Simulation summary

Crystal, Space group, Case, Functional, Result
Al₂O₃, -, "PKA on the Al sublattice, corundum lattice, primary knock-on atom with 6 bonds to O, 190-atom simulation cell at 0 K, initial velocity along [1 -0.12 -0.88 -0.05], 38° off the direction of a bond partner, impact parameter 0.8 Å for the Al atom 2.7 Å ahead", r2SCAN molecular dynamics, maximum PKA displacement at a recoil energy of 88.7 eV 3.21 angstrom
MgO, Fm-3m, "recoiling O atom, bonded to 6 Mg, 184-atom cell at 0 K, kicked along [0.59 -0.85 -1], 46° from pointing at a bonded neighbour, on a line that passes 0.8 Å from the Mg atom 3.5 Å ahead", r2SCAN molecular dynamics, maximum PKA displacement at a recoil energy of 32.6 eV 2.86 angstrom; maximum PKA displacement at a recoil energy of 35.7 eV 3.11 angstrom
Si₃N₄, -, "PKA on the Si sublattice, structure: β-Si₃N₄, coordination: 4 N, cell: 182 atoms, temperature: 0 K, knock-on direction: approx. 3° off [101̄0], angle from direction to a bonded neighbor: 51°, impact parameter: 1.1 Å to Si 2.8 Å ahead", r2SCAN molecular dynamics, maximum PKA displacement at a recoil energy of 11.9 eV 1.13 angstrom; maximum PKA displacement at a recoil energy of 14.3 eV 1.38 angstrom; maximum PKA displacement at a recoil energy of 17.2 eV 1.87 angstrom; maximum PKA displacement at a recoil energy of 20.6 eV 2.13 angstrom; maximum PKA displacement at a recoil energy of 24.8 eV 2.36 angstrom; maximum PKA displacement at a recoil energy of 29.7 eV 2.67 angstrom